Calculated properties

In2TeS4 (space group C2/m); rev-vdW-DF2; E_form -0.45 eV per atom
YTiHfIr2 (space group I-4m2, #119); MS-B86bl; E_form -0.80 eV per atom